First-principles data

## α-cristobalite SiO2(101) with 4.9 single silanols per nm², reaction O-H* + CoCl2(tmeda) → O-CoCl(tmeda)* + HCl (first ligand exchange; tmeda = tetramethylethylenediamine), 1.63 nm² cell
transition-state theory on r2SCAN+rVV10 results
remark: this method missed its lab check on barriers; the products lie above the transition state; the saddle may be that of another motion
common logarithm of the rate constant in s⁻¹ for the adsorbed reactant to cross the barrier at 100 °C: -0.4
common logarithm of the rate constant in s⁻¹ for the adsorbed reactant to cross the barrier at 200 °C: 2.3
common logarithm of the rate constant in s⁻¹ for the adsorbed reactant to cross the barrier at 300 °C: 4.0
common logarithm of the rate constant in s⁻¹ for the adsorbed reactant to cross the barrier at 400 °C: 5.2

## Ge(100)-(2×1), with one H on each dimer atom, reaction Ge-H* + Si2Cl6 → Ge-Si(SiCl3)Cl2* + HCl (ligand exchange on a hydrogen-ended surface; SiCl3 = trichlorosilyl), 1.28 nm² cell
transition-state theory on r2SCAN+rVV10 results
remark: not checked against measurements
common logarithm of the rate constant in s⁻¹ for the adsorbed reactant to cross the barrier at 300 °C: -0.9
common logarithm of the rate constant in s⁻¹ for the adsorbed reactant to cross the barrier at 400 °C: 1.2

## clean Ge(001)-(2×1) surface, reaction In (second layer) + Ge (top layer) → In (top layer) + Ge (second layer) (direct exchange between the top two layers; the two bonded atoms swap places directly, with no adatom or vacancy to help), surface cell area 2.56 nm²
transition-state theory on HSE06-D3(BJ)//r2SCAN+rVV10 results
remark: not checked against measurements; its electronic state is in doubt; the reference surface relaxed to a lower form
log10 of the rate coefficient for crossing the barrier, in s⁻¹, at 300 °C: 5.0
log10 of the rate coefficient for crossing the barrier, in s⁻¹, at 400 °C: 6.2
log10 of the rate coefficient for crossing the barrier, in s⁻¹, at 500 °C: 7.1

## LaF3 (0001), ligand transfer F* + BF2Cl → Cl* + BF3, which hands Cl to a top La atom (originally bonded to 9 F), surface unit cell of 1.33 nm²
transition-state theory on HSE06-D3(BJ)//r2SCAN+rVV10 results
remark: r2SCAN+rVV10 missed its lab check on barriers; a higher saddle may lie on the way; a lower path may exist; the products lie above the transition state
lg(k/s⁻¹) at 150 °C, reactant already adsorbed: 9.9
lg(k/s⁻¹) at 250 °C, reactant already adsorbed: 10.6
lg(k/s⁻¹) at 350 °C, reactant already adsorbed: 11.0

## hydroxylated monoclinic-phase HfO2 (-111), OH site density 2.3 per nm² terminal plus 2.3 per nm² bridging, reaction Cr(CO)6 → Cr(CO)5* + CO (neutral ligand's displacement), surface cell area 1.31 nm²
transition-state theory on HSE06-D3(BJ)//r2SCAN+rVV10 results
remark: not checked against measurements; a more strongly bound state lies off this path; the barrier may be largely the molecule's release from another site
common logarithm of the rate constant in s⁻¹ for the adsorbed reactant to cross the barrier at 100 °C: -6.9
common logarithm of the rate constant in s⁻¹ for the adsorbed reactant to cross the barrier at 200 °C: -2.5
common logarithm of the rate constant in s⁻¹ for the adsorbed reactant to cross the barrier at 300 °C: 0.4
common logarithm of the rate constant in s⁻¹ for the adsorbed reactant to cross the barrier at 400 °C: 2.4

## β-Si3N4(0001) with 6.0 NH2 and 6.0 NH per nm², reaction N-H* + Al(OiPr)3 → N-Al(OiPr)2* + iPrOH (first ligand exchange), 1.50 nm² cell
transition-state theory on HSE06-D3(BJ)//r2SCAN+rVV10 with a ωB97M-V cluster correction results
remark: r2SCAN+rVV10 missed its lab check on barriers; the products lie above the transition state
lg(k/s⁻¹) for passage over the barrier from the adsorbed state at 100 °C: -2.7
lg(k/s⁻¹) for passage over the barrier from the adsorbed state at 200 °C: 0.7
lg(k/s⁻¹) for passage over the barrier from the adsorbed state at 300 °C: 2.8
lg(k/s⁻¹) for passage over the barrier from the adsorbed state at 400 °C: 4.4

## hydroxylated wurtzite ZnO(0001), with 5.6 bridging OH per nm², reaction O-Sn(NMe2)3* + H2O → O-Sn(NMe2)2(OH)* + HNMe2 (co-reactant's ligand exchange; following O-H* + Sn(NMe2)4 → O-Sn(NMe2)3* + HNMe2; the grafted Sn is bonded to one O and one OH of the surface), 1.08 nm² cell
transition-state theory on rev-vdW-DF2//r2SCAN+rVV10 results
remark: r2SCAN+rVV10 missed its lab check on barriers; a higher saddle may lie on the way; the barrier may be largely the molecule's release from another site; the polar slab has an unscreened field
common logarithm of the rate constant in s⁻¹ for the adsorbed reactant to cross the barrier at 400 °C: 5.3

## clean Si(001)-(2×1) with rebonded SB steps, reaction NH3(g) → NH2* + H* (dissociative adsorption) at the two atoms of the upper terrace's last dimer (bare Si and bare Si), surface cell area 4.73 nm²
transition-state theory on rev-vdW-DF2//r2SCAN+rVV10 results
remark: r2SCAN+rVV10 missed its lab check on barriers; the steps were kept buckled, though a level form with spins is lower in some methods
common logarithm of the rate constant in s⁻¹ for the adsorbed reactant to cross the barrier at 1000 °C: 9.3

## clean Si(001)-2×1, with its top two layers of Ge, reaction SiH4(g) → SiH3* + H* (dissociative adsorption) at the two atoms of one dimer (bare Ge and bare Ge), 2.36 nm² cell
transition-state theory on rev-vdW-DF2//r2SCAN+rVV10 results
remark: r2SCAN+rVV10 missed its lab check on barriers
common logarithm of the rate constant in s⁻¹ for the adsorbed reactant to cross the barrier at 800 °C: 8.2

## BaF2(111), ligand transfer F* + AlCl(CH3)2 → CH3* + AlFCl(CH3), which hands CH3 to a top Ba atom (originally bonded to 7 F), 1.48 nm² cell
transition-state theory on rev-vdW-DF2//r2SCAN+rVV10 results
remark: r2SCAN+rVV10 missed its lab check on barriers; a higher saddle may lie on the way; a lower path may exist; the products lie above the transition state
lg(k/s⁻¹) at 150 °C, reactant already adsorbed: -18.5
lg(k/s⁻¹) at 250 °C, reactant already adsorbed: -12.4
lg(k/s⁻¹) at 350 °C, reactant already adsorbed: -8.3

## hydroxyl-covered α-Al2O3(0001) surface bearing 15.3 bridging OH groups nm⁻², reaction O-SiMe3* + [AlMe2(OiPr)]2 → O-Al2Me3(OiPr)2* + SiMe4 (inhibitor's displacement; following O-H* + SiMe3(NMe2) → O-SiMe3* + HNMe2; the grafted Si is bonded to one O of the surface), surface cell area 1.37 nm²
transition-state theory on ωB97M-V//r2SCAN+rVV10 results
remark: not checked against measurements
common logarithm of the rate constant in s⁻¹ for the adsorbed reactant to cross the barrier at 100 °C: -42.0
common logarithm of the rate constant in s⁻¹ for the adsorbed reactant to cross the barrier at 200 °C: -30.5
common logarithm of the rate constant in s⁻¹ for the adsorbed reactant to cross the barrier at 300 °C: -23.0
common logarithm of the rate constant in s⁻¹ for the adsorbed reactant to cross the barrier at 400 °C: -17.7

## clean r-TiO2(110), reaction H2S → SH* + H* (dissociative adsorption), surface cell area 1.15 nm²
transition-state theory on rev-vdW-DF2//r2SCAN+rVV10 results
remark: r2SCAN+rVV10 missed its lab check on barriers; sensitive to the slab's thickness
common logarithm of the rate constant in s⁻¹ for the adsorbed reactant to cross the barrier at 100 °C: 11.2
common logarithm of the rate constant in s⁻¹ for the adsorbed reactant to cross the barrier at 200 °C: 11.4
common logarithm of the rate constant in s⁻¹ for the adsorbed reactant to cross the barrier at 300 °C: 11.5
common logarithm of the rate constant in s⁻¹ for the adsorbed reactant to cross the barrier at 400 °C: 11.6